formula	space group	case	theory	remark	result
monoclinic HfO2	P21/c	W on Hf's site next to Y on Hf's site, charge 0, spin 1/2, about C1 symmetry, nucleus: O with 1 W at 1.93 Å and 2 Hf at 2.16 to 2.17 Å, 1.93 Å from the atom with the most spin	HSE06	-	¹⁷O HFC principal value A_ii (lowest in magnitude) 6.61 MHz; ¹⁷O principal hyperfine coupling constant (middle by magnitude) -7.46 MHz; ¹⁷O A-tensor eigenvalue of largest magnitude 11.9 MHz; core-polarisation term of the isotropic ¹⁷O HFCC 0.58 MHz
amorphous SiO₂ with a surface OH density of 4.1 nm⁻²	-	etch step (*O)SiF3 + CHF3(g) → *OCHF2 + SiF4(g) (CHF3 breaking the last Si-O back bond; once the site has reacted with 2 HF), at the silicon atom originally bound to fluorine at 1.56, 1.57 and 1.57 Å and to oxygen at 1.60 Å, with the 1.60 Å bond being cleaved, 1.45 nm² slab model	HSE06-D3(BJ)//r²SCAN+rVV10	not checked against measurements; one patch of a glass that a learned potential made; one site of one small amorphous model; the surface is metastable, as it has a lower form	reactant adsorption energy (negative if bound) -0.23 eV; E_rxn (non-interacting products minus non-interacting reactants) 0.26 eV; reaction energy ΔE at the most favourable site found (isolated reactants to isolated products) -0.04 eV; energy of reaction from infinitely separated reactants to surface-bound products prior to desorption -0.03 eV